Calculated properties

Formula  Symmetry  Method  Remark  Net moment [μB per atom]
Sr2CuF6  Cmce, no. 64  r2SCAN+U  the magnetic order is undecided  0.11
V8Mn2Fe  C2/m  DFT (r2SCAN)  -  0.02
TaNiTe2  Pmna, no. 53  r2SCAN+rVV10  -  0.00
AlVO4  P-1, no. 2  hybrid DFT (HSE06)  -  0.00
Li2Cd3O4  C2/m, no. 12  DFT (r2SCAN)  -  0.00
Ca5Y3S8  R-3m, no. 166  r2SCAN+rVV10  -  0.00
Hg2VO4  P2_1/c, no. 14  r2SCAN+U  -  0.00
Li2BiTe3  P-1, no. 2  DFT (r2SCAN)  -  0.00
Cr6O11  P-1, no. 2  r2SCAN+U+rVV10  -  0.82
Y3C2  P-3m1  DFT (r2SCAN)  -  0.00
Ca2PdSi  P21/m  revTPSS  -  0.00
BaThSb2  I4_1/amd, no. 141  DFT (r2SCAN)  -  0.00
MgSb2Se4  Cmc2_1, no. 36  r2SCAN+rVV10  -  0.00
SiSeS  Ima2  r2SCAN+rVV10  -  0.00
Ta9O21(PO4)  I-4, no. 82  DFT (r2SCAN)  -  0.00
Hf2Co  Fd-3m, no. 227  DFT-LDA  -  0.00